Calculated properties

Ag2CdVTe4 (I-42m, tetragonal), -1.5% uniaxial strain along [001] by DFT-r2SCAN (remark: without LO-TO splitting) => top zone-centre optical mode 263 cm-1